Calculated properties

Formula & Case & Theory & Remark & Result \\
\hline
amorphous indium-gallium oxide (3:1 In:Ga) & O atom (bonded to 3 In; 1.70 Å from the defect) at interstitial H (charge -1; as a hydroxyl; nearest metals In at 2.6 Å, In at 2.6 Å, In at 3.0 Å, In at 3.0 Å and Ga at 3.2 Å) & DFT (r2SCAN) & such values missed their lab check; a learned potential made the glass; it may ionize in a larger cell; metals trap two of the electrons, and in HSE06 such forms are almost never as stable as charge +1; includes a lasting rearrangement of the glass & ¹⁷O quadrupole coupling C_Q (eQV_zz/h) 3.39 MHz; quadrupole asymmetry parameter η 0.77 \\
amorphous gallium-zinc oxide (1:5 Ga:Zn) & O atom (bonded to 4 Zn at 1.93 to 1.98 Å), undefected host, quenched structure no. 4 & HSE06 on r2SCAN geometries & such values missed their lab check; a learned potential made the glass & ¹⁷O quadrupole coupling C_Q (eQV_zz/h) 1.59 MHz \\
amorphous In-Ga-Zn oxide (In:Ga:Zn = 1:1:2) & O atom (bonded to 1 In and 3 Zn; 3.06 Å from the defect) at interstitial H (charge -1; as H on metal; nearest metals Zn at 1.7 Å, Zn at 1.8 Å, Zn at 2.8 Å, Zn at 3.0 Å and In at 3.0 Å) & DFT (r2SCAN) & such values missed their lab check; a learned potential made the glass; usually not the lowest form at this charge & ¹⁷O quadrupole coupling C_Q (eQV_zz/h) 2.19 MHz; quadrupole asymmetry parameter η 0.83 \\
amorphous In-Ga oxide (In:Ga = 1:5) & O atom (bonded to 3 Ga; 3.26 Å from the defect) at an O vacancy (charge +2; the missing O was bonded to 3 Ga; nearest metals Ga at 1.8 Å, Ga at 2.3 Å, Ga at 2.4 Å, Ga at 2.5 Å and In at 3.5 Å) & DFT (r2SCAN) & such values missed their lab check; a learned potential made the glass & ¹⁷O quadrupole coupling C_Q (eQV_zz/h) 5.01 MHz; quadrupole asymmetry parameter η 0.75 \\
amorphous gallium-zinc oxide (1:1 Ga:Zn) & O atom (bonded to 1 Ga and 2 Zn; 3.45 Å from the defect) at interstitial H (charge +1; as a hydroxyl; nearest metals Ga at 2.4 Å, Zn at 2.6 Å, Ga at 3.2 Å, Zn at 3.4 Å and Zn at 3.6 Å) & DFT (r2SCAN) & such values missed their lab check; a learned potential made the glass; includes a lasting rearrangement of the glass & ¹⁷O quadrupole coupling C_Q (eQV_zz/h) 4.26 MHz; quadrupole asymmetry parameter η 0.52 \\
non-crystalline In–Ga–Zn oxide with [In]:[Ga]:[Zn] = 3:1:1 & O atom (of a hydroxyl; neighbours In at 2.10 Å (which has 5 O), Zn at 2.24 Å (4 O), In at 2.28 Å (6 O); H at 0.975 Å; 0.97 Å from the defect) at interstitial H (charge -1; as a hydroxyl; nearest metals Ga at 2.5 Å, In at 2.6 Å, In at 2.7 Å, Zn at 2.8 Å and In at 2.8 Å) & LAK on r2SCAN geometries & such values missed their lab check; a learned potential made the glass; it may ionize in a larger cell; metals trap two of the electrons, and in HSE06 such forms are almost never as stable as charge +1 & ¹⁷O quadrupole coupling C_Q (eQV_zz/h) -5.86 MHz; quadrupole asymmetry parameter η 0.08 \\
amorphous Ga-Zn oxide (Ga:Zn = 1:2) & O atom (bonded to 1 Ga and 2 Zn at 1.84 to 1.92 Å), defect-free, quenched sample 6 & DFT (r2SCAN) & such values missed their lab check; a learned potential made the glass & ¹⁷O quadrupole coupling C_Q (eQV_zz/h) 3.80 MHz; quadrupole asymmetry parameter η 0.50 \\
amorphous In-Ga-Zn oxide (In:Ga:Zn = 10:1:1) & O atom (bonded to 3 In and 1 Ga; to 2 In and 1 Ga without the defect; 2.65 Å from the defect) at two interstitial H from a split H2 (charge 0; as one H on metal and a hydroxyl; the metals nearest to either H are In at 1.9 Å, In at 2.0 Å, In at 2.5 Å, In at 2.6 Å and In at 2.7 Å) & LAK on r2SCAN geometries & such values missed their lab check; a learned potential made the glass & ¹⁷O quadrupole coupling C_Q (eQV_zz/h) 2.86 MHz \\
amorphous gallium-zinc oxide (5:1 Ga:Zn) & O atom (bonded to 2 Ga and 1 Zn at 1.81 to 1.96 Å), undefected host, quenched structure no. 6 & HSE06 on r2SCAN geometries & such values missed their lab check; a learned potential made the glass & ¹⁷O quadrupole coupling C_Q (eQV_zz/h) 5.38 MHz \\
amorphous In-Ga-Zn oxide (In:Ga:Zn = 1:2:1) & O atom (bonded to 2 In and 1 Ga; 3.47 Å from the defect) at interstitial H (charge +1; as a hydroxyl; nearest metals Ga at 2.5 Å, Ga at 2.5 Å, Zn at 2.9 Å, In at 3.0 Å and In at 3.9 Å) & LAK on r2SCAN geometries & such values missed their lab check; a learned potential made the glass & ¹⁷O quadrupole coupling C_Q (eQV_zz/h) 5.30 MHz \\
amorphous InGaZnO4 (cooled at 3 K/ps) & O atom (bonded to 2 Ga and 1 Zn; 2.61 Å from the defect) at an O vacancy holding one H (charge -1; as H on metal; the missing O was bonded to 2 Ga and 2 Zn; nearest metals Ga at 1.6 Å, Zn at 1.7 Å, Zn at 2.0 Å, Ga at 2.5 Å and Zn at 3.4 Å) & HSE06 on r2SCAN geometries & such values missed their lab check; a learned potential made the glass; it may ionize in a larger cell; metals trap two of the electrons, and in HSE06 such forms are almost never as stable as charge +1 & ¹⁷O quadrupole coupling C_Q (eQV_zz/h) 3.91 MHz \\
non-crystalline In–Ga–Zn oxide with [In]:[Ga]:[Zn] = 1:3:6 & O atom (bonded to 2 Ga and 2 Zn; 3.38 Å from the defect) at an O vacancy (charge +2; the missing O was bonded to 2 Ga and 1 Zn; nearest metals Ga at 1.6 Å, Ga at 2.0 Å, Zn at 2.4 Å, Ga at 3.3 Å and Zn at 3.3 Å) & HSE06 on r2SCAN geometries & such values missed their lab check; a learned potential made the glass; includes a lasting rearrangement of the glass & ¹⁷O quadrupole coupling C_Q (eQV_zz/h) 1.75 MHz \\
amorphous In-Ga-Zn oxide (In:Ga:Zn = 3:2:1) & O atom (bonded to 3 In and 1 Zn; 3.71 Å from the defect) at interstitial H (charge -1; as a hydroxyl; nearest metals In at 2.6 Å, Ga at 2.6 Å, In at 2.6 Å, In at 2.6 Å and Ga at 2.9 Å) & HSE06 on r2SCAN geometries & such values missed their lab check; a learned potential made the glass; it may ionize in a larger cell; metals trap two of the electrons, and in HSE06 such forms are almost never as stable as charge +1 & ¹⁷O quadrupole coupling C_Q (eQV_zz/h) -1.28 MHz \\
amorphous In2O3 (a-In2O3) & O atom (bonded to 3 In; 3.24 Å from the defect) at an O vacancy (charge +2; the missing O was bonded to 4 In; nearest metals In at 2.5 Å, In at 2.5 Å, In at 2.5 Å, In at 2.7 Å and In at 3.5 Å) & HSE06 on r2SCAN geometries & such values missed their lab check; a learned potential made the glass & ¹⁷O quadrupole coupling C_Q (eQV_zz/h) 5.57 MHz \\
amorphous In-Ga oxide (In:Ga = 1:2) & O atom (bonded to 3 Ga at 1.86 to 2.07 Å), defect-free, quenched sample 4 & HSE06 on r2SCAN geometries & such values missed their lab check; a learned potential made the glass; the sign means little, as η is near 1 & ¹⁷O quadrupole coupling C_Q (eQV_zz/h) 5.65 MHz \\
amorphous indium-zinc oxide (2:1 In:Zn) & O atom (bonded to 2 In and 2 Zn; 2.72 Å from the defect) at interstitial H (charge -1; as H on metal; nearest metals Zn at 1.7 Å, In at 1.9 Å, In at 2.7 Å, In at 3.1 Å and In at 3.2 Å) & HSE06 on r2SCAN geometries & such values missed their lab check; a learned potential made the glass; usually not the lowest form at this charge & ¹⁷O quadrupole coupling C_Q (eQV_zz/h) -3.07 MHz \\
amorphous In-Ga-Zn oxide (In:Ga:Zn = 2:3:1) & O atom (bonded to 2 In and 1 Ga; 2.55 Å from the defect) at an O vacancy holding one H (charge +1; as H on metal; the missing O was bonded to 1 In, 2 Ga and 1 Zn; nearest metals Ga at 2.0 Å, Zn at 2.1 Å, In at 2.3 Å, Ga at 2.4 Å and Ga at 3.4 Å) & LAK on r2SCAN geometries & such values missed their lab check; a learned potential made the glass; includes a lasting rearrangement of the glass & ¹⁷O quadrupole coupling C_Q (eQV_zz/h) 4.26 MHz \\
amorphous In-Ga-Zn oxide (In:Ga:Zn = 2:1:3) & O atom (bonded to 1 In, 1 Ga and 1 Zn at 1.81 to 2.12 Å), defect-free, quenched sample 4 & DFT (r2SCAN) & such values missed their lab check; a learned potential made the glass & ¹⁷O quadrupole coupling C_Q (eQV_zz/h) 4.46 MHz; quadrupole asymmetry parameter η 0.15 \\
amorphous In-Ga-Zn oxide (In:Ga:Zn = 5:1:6) & O atom (bonded to 2 In and 2 Zn; 3.72 Å from the defect) at an O vacancy (charge +2; the missing O was bonded to 2 In and 1 Ga; nearest metals Ga at 1.8 Å, In at 2.4 Å, In at 2.6 Å, Zn at 3.2 Å and In at 3.5 Å) & HSE06 on r2SCAN geometries & such values missed their lab check; a learned potential made the glass & ¹⁷O quadrupole coupling C_Q (eQV_zz/h) 4.65 MHz \\
amorphous indium-zinc oxide (1:2 In:Zn) & O atom (bonded to 4 Zn; 3.01 Å from the defect) at an O vacancy holding one H (charge -1; as H on metal; the missing O was bonded to 2 In and 2 Zn; nearest metals Zn at 1.9 Å, In at 1.9 Å, Zn at 2.4 Å, In at 2.6 Å and Zn at 3.0 Å) & HSE06 on r2SCAN geometries & such values missed their lab check; a learned potential made the glass; it may ionize in a larger cell; metals trap two of the electrons, and in HSE06 such forms are almost never as stable as charge +1 & ¹⁷O quadrupole coupling C_Q (eQV_zz/h) -3.85 MHz \\
amorphous indium-zinc oxide (5:1 In:Zn) & O atom (bonded to 1 In and 3 Zn; 2.89 Å from the defect) at an O vacancy holding two H (charge +2; as one H on metal and a hydroxyl; the missing O was bonded to 2 In and 1 Zn; nearest metals Zn at 1.8 Å, In at 2.2 Å, In at 2.5 Å, In at 3.4 Å and In at 3.4 Å) & HSE06 on r2SCAN geometries & such values missed their lab check; a learned potential made the glass; the sign means little, as η is near 1 & ¹⁷O quadrupole coupling C_Q (eQV_zz/h) -2.63 MHz \\
non-crystalline In–Ga–Zn oxide with [In]:[Ga]:[Zn] = 1:4:1 & O atom (neighbours Ga at 1.94 Å (which has 5 O), In at 2.13 Å (5 O), Ga at 2.15 Å (5 O), In at 2.18 Å (6 O); 2.41 Å from the defect) at an O vacancy holding one H (charge +1; as H on metal; the missing O was bonded to 1 In, 2 Ga and 1 Zn; nearest metals Ga at 1.8 Å, Zn at 2.1 Å, Ga at 2.3 Å, In at 2.4 Å and Ga at 3.5 Å) & DFT (r2SCAN) & such values missed their lab check; a learned potential made the glass & ¹⁷O quadrupole coupling C_Q (eQV_zz/h) -2.54 MHz; quadrupole asymmetry parameter η 0.60 \\
amorphous In-Ga oxide (In:Ga = 2:1) & O atom (bonded to 2 In and 1 Ga; 2.98 Å from the defect) at interstitial H (charge +1; as a hydroxyl; nearest metals In at 2.6 Å, In at 2.6 Å, In at 2.8 Å, Ga at 2.8 Å and Ga at 3.0 Å) & HSE06 on r2SCAN geometries & such values missed their lab check; a learned potential made the glass & ¹⁷O quadrupole coupling C_Q (eQV_zz/h) 4.56 MHz \\
amorphous In-Zn oxide (In:Zn = 1:5) & O atom (bonded to 4 Zn; 3.58 Å from the defect) at an O vacancy holding one H (charge -1; as H on metal; the missing O was bonded to 4 Zn; nearest metals Zn at 1.7 Å, Zn at 1.8 Å, Zn at 1.9 Å, Zn at 2.1 Å and Zn at 3.2 Å) & HSE06 on r2SCAN geometries & such values missed their lab check; a learned potential made the glass; it may ionize in a larger cell; metals trap two of the electrons, and in HSE06 such forms are almost never as stable as charge +1 & ¹⁷O quadrupole coupling C_Q (eQV_zz/h) -1.77 MHz \\